{"formula": "niobium silicide (Nb5Si3)", "sg": "I4/mcm", "case": "at 600 kelvin", "xc": "r2SCAN meta-GGA", "size of cubic forces relative to harmonic forces in per cent for classical thermal motion": 15, "four-phonon percentage of the total scattering rate of heat-carrying phonons": 4, "percent of lattice heat conduction due to interband phonon tunneling": 2}
{"formula": "gadolinium iron oxide (Gd3FeO6)", "sg": "Cmc2_1", "case": "at 600 kelvin", "xc": "r²SCAN+U", "size of cubic forces relative to harmonic forces in per cent for classical thermal motion": 23, "four-phonon percentage of the total scattering rate of heat-carrying phonons": 10, "percent of lattice heat conduction due to interband phonon tunneling": 21}
{"formula": "Sr3Mn2FeO9", "sg": "P-3m1", "case": "at 600 K", "xc": "r²SCAN+U", "size of cubic forces relative to harmonic forces in per cent for classical thermal motion": 25, "four-phonon percentage of the total scattering rate of heat-carrying phonons": 17, "percent of lattice heat conduction due to interband phonon tunneling": 26}
{"formula": "FeB-type BTi", "case": "at 600 kelvin", "xc": "r2SCAN meta-GGA", "size of cubic forces relative to harmonic forces in per cent for classical thermal motion": 17, "four-phonon percentage of the total scattering rate of heat-carrying phonons": 3, "percent of lattice heat conduction due to interband phonon tunneling": 1}
{"formula": "silver nickel manganese oxide (Ag2NiMnO4)", "sg": "P2/m", "case": "at 300 kelvin", "xc": "r²SCAN+U", "size of cubic forces relative to harmonic forces in per cent for classical thermal motion": 16, "four-phonon percentage of the total scattering rate of heat-carrying phonons": 18, "percent of lattice heat conduction due to interband phonon tunneling": 1}
{"formula": "zinc nickel fluoride (ZnNi2F6)", "sg": "P4_2/mnm", "case": "at 300 kelvin", "xc": "r²SCAN+U", "size of cubic forces relative to harmonic forces in per cent for classical thermal motion": 21, "four-phonon percentage of the total scattering rate of heat-carrying phonons": 9, "percent of lattice heat conduction due to interband phonon tunneling": 6}
{"formula": "MnPt3Se8", "sg": "R-3m", "case": "at 600 K", "xc": "r²SCAN+rVV10", "size of cubic forces relative to harmonic forces in per cent for classical thermal motion": 22, "four-phonon percentage of the total scattering rate of heat-carrying phonons": 10, "percent of lattice heat conduction due to interband phonon tunneling": 1}
{"formula": "Cu2SiTe3", "sg": "Cc", "case": "at 300 kelvin", "xc": "r²SCAN+rVV10", "size of cubic forces relative to harmonic forces in per cent for classical thermal motion": 22, "four-phonon percentage of the total scattering rate of heat-carrying phonons": 13}
{"formula": "CsErZnSe3", "sg": "Cmcm", "case": "at 300 K", "xc": "r²SCAN+rVV10", "size of cubic forces relative to harmonic forces in per cent for classical thermal motion": 20, "four-phonon percentage of the total scattering rate of heat-carrying phonons": 13, "percent of lattice heat conduction due to interband phonon tunneling": 5}
{"formula": "strontium aluminum ruthenium oxide (SrAlRuO6)", "sg": "P312", "case": "at 600 kelvin", "xc": "r2SCAN meta-GGA", "size of cubic forces relative to harmonic forces in per cent for classical thermal motion": 23, "four-phonon percentage of the total scattering rate of heat-carrying phonons": 13, "percent of lattice heat conduction due to interband phonon tunneling": 25}
{"formula": "VO(PO4)", "sg": "P4/n", "case": "at 300 K", "xc": "r²SCAN+rVV10", "size of cubic forces relative to harmonic forces in per cent for classical thermal motion": 13, "four-phonon percentage of the total scattering rate of heat-carrying phonons": 14, "percent of lattice heat conduction due to interband phonon tunneling": 3}
{"formula": "Tl3PS4", "sg": "Pnma", "case": "at 300 K", "xc": "r²SCAN+rVV10", "size of cubic forces relative to harmonic forces in per cent for classical thermal motion": 19, "four-phonon percentage of the total scattering rate of heat-carrying phonons": 22, "percent of lattice heat conduction due to interband phonon tunneling": 42}
{"formula": "SmMn(SeO3)2Cl", "sg": "P-1", "case": "at 300 K", "xc": "r²SCAN+U", "size of cubic forces relative to harmonic forces in per cent for classical thermal motion": 16, "four-phonon percentage of the total scattering rate of heat-carrying phonons": 9, "percent of lattice heat conduction due to interband phonon tunneling": 24}
{"formula": "calcium manganese titanium oxide (Ca2MnTiO6)", "sg": "P2_1/c", "case": "at 300 kelvin", "xc": "r²SCAN+U", "size of cubic forces relative to harmonic forces in per cent for classical thermal motion": 14, "four-phonon percentage of the total scattering rate of heat-carrying phonons": 8, "percent of lattice heat conduction due to interband phonon tunneling": 13}
{"formula": "GaPSSi", "sg": "P3m1", "case": "at 600 kelvin", "xc": "r²SCAN+rVV10", "size of cubic forces relative to harmonic forces in per cent for classical thermal motion": 22, "four-phonon percentage of the total scattering rate of heat-carrying phonons": 16, "percent of lattice heat conduction due to interband phonon tunneling": 0.00}
{"formula": "Ca3Mn2O14Si4", "sg": "C2/c", "case": "at 600 kelvin", "xc": "r²SCAN+U", "size of cubic forces relative to harmonic forces in per cent for classical thermal motion": 20, "four-phonon percentage of the total scattering rate of heat-carrying phonons": 27, "percent of lattice heat conduction due to interband phonon tunneling": 65}